First-principles data

formula & symmetry & method & result & observed \\
\hline
YTiSbO$_6$ & P312 & r2SCAN shifted to the HSE06 gap & ordinary refractive index at 589 nm 2.08; refractive index along the c axis at 589 nm 1.98 & - \\
RbAgZrTe$_3$ & P2$_1$/m & r2SCAN+rVV10 shifted to the HSE06 gap & principal refractive index at 589 nm (15° from a) 3.09; refractive index along the b axis at 589 nm 3.33; refractive index (589 nm, 36° from c) 4.23 & - \\
Mg$_2$MnF$_6$ & P4$_2$/mnm & r2SCAN+U shifted to the HSE06 gap & ordinary refractive index at 589 nm 1.42; refractive index along the c axis at 589 nm 1.44 & - \\
Pa$_2$TeCl$_8$ & C2/m & r2SCAN+rVV10 shifted to the HSE06 gap & refractive index along the b axis at 589 nm 2.09; principal refractive index at 589 nm (28° from a) 2.18; refractive index (589 nm, 19° from c) 4.55 & - \\
RuAl2 & Fddd & r2SCAN shifted to the HSE06 gap & refractive index along the a axis at 589 nm 6.17; refractive index along the b axis at 589 nm 4.87; refractive index along the c axis at 589 nm 6.07 & - \\
CsZrPS$_5$ & P$\bar{1}$ & r2SCAN+rVV10 shifted to the HSE06 gap & principal refractive index at 589 nm (19° from a) 2.24; refractive index (589 nm, 28° from c) 2.38; n(589 nm) at 7° from the b axis 2.47 & - \\
Li$_2$Co$_3$MnO$_8$ & C2/m & r2SCAN+U shifted to the HSE06 gap & refractive index along the b axis at 589 nm 2.50; principal refractive index at 589 nm (21° from a) 2.60; refractive index (589 nm, 56° from c) 2.77 & - \\
Hg3HfSe2Cl6 & P-3m1 & r2SCAN+rVV10 shifted to the HSE06 gap & ordinary refractive index at 589 nm 2.23; refractive index along the c axis at 589 nm 2.13 & - \\
Na$_3$Ti$_2$O$_2$(PO$_4$)$_2$F & Fmm2 & r2SCAN shifted to the HSE06 gap & refractive index along the a axis at 589 nm 1.69; refractive index along the b axis at 589 nm 1.80; refractive index along the c axis at 589 nm 1.69 & - \\
BaIrV$_2$O$_8$ & P$\bar{3}$ & r2SCAN shifted to the HSE06 gap & ordinary refractive index at 589 nm 2.28; refractive index along the c axis at 589 nm 2.49 & - \\
zinc telluride (ZnTe) & P4$_2$/mnm & r2SCAN shifted to the HSE06 gap + SOC & ordinary refractive index at 589 nm 2.98; refractive index along the c axis at 589 nm 2.94 & ZnTe (F-43m): refractive index = 3.1 (single crystal, at 590 nm); ZnTe (zincblende, F-43m): refractive index = 2.8 (at 1030 nm) \\
K3Pu2TiS6 & C2/m & r2SCAN shifted to the HSE06 gap & index of refraction at 589 nm for light polarized perpendicular to the ab-plane 2.21; principal refractive index at 589 nm (28° from a) 3.21; n(589 nm) at 28° from the b axis 3.46 & - \\